DFT results

When the band of the rock of NH2 bonded to Si (4 modes per cell) at the reacting site after the step N-H* + SiMe3(NMe2) → N-SiMe3* + HNMe2 on amorphous Si3N4 with 4.3 NH2 and 4.3 NH per nm² (1.2 nm² cell) is calculated with r²SCAN+rVV10 (remark: such values missed their lab check in r2SCAN+rVV10; one small patch, and a learned potential made the glass; the product may have lower forms), the position of the band's lowest-lying mode in the harmonic approximation is 882 cm-1 and the harmonic vibrational frequency of the band's highest mode is 943 cm-1.
When the band of the antisymmetric C-H stretch of CH3 bonded to C (3 modes per cell) at the reacting site after the step AlMe2(OiPr) → AlMe(OiPr)* + Me* on clean Ru(0001) (A$_{cell}$ = 1.0 nm²) is calculated with r²SCAN+rVV10 (remark: such values missed their lab check in r2SCAN+rVV10; the product may have lower forms), the position of the band's lowest-lying mode in the harmonic approximation is 3093 cm-1 and the harmonic vibrational frequency of the band's highest mode is 3106 cm-1.
We ran r²SCAN+rVV10 on the band of the antisymmetric Ru-C stretch of CH bonded to two C and Ru (mixed with the skeletal bend at CH bonded to two C and Ru; the higher in wavenumber of 2 such; 3 modes per cell) at the reacting site after the step Ru(EtCp)2 → C14H17Ru* + H* (Ru(EtCp)2 dissociates at a C-H bond of an ethyl's CH3) on clean Ir(111) (A$_{cell}$ = 1.0 nm²) (remark: such values missed their lab check in r2SCAN+rVV10; the product may have lower forms) and found that its position of the band's lowest-lying mode in the harmonic approximation is 422 cm-1 and its harmonic vibrational frequency of the band's highest mode is 479 cm-1.
When the band of the torsion of OH bonded to Ga (mixed with the bend of OH bonded to In and Zr; 2 modes per cell) at the reacting site after the step O-ZrCl3* + H2O → O-ZrCl2(OH)* + HCl (earlier: ZrCl4 binds at O-H and loses Cl as HCl) on amorphous InGaZnO4 with 6.9 OH per nm² (1.2 nm² cell) is calculated with r²SCAN+rVV10 (remark: such values missed their lab check in r2SCAN+rVV10; one small patch, and a learned potential made the glass; other bonds also changed, which the equation doesn't show; the product may have lower forms), the position of the band's lowest-lying mode in the harmonic approximation is 490 cm-1 and the harmonic vibrational frequency of the band's highest mode is 496 cm-1.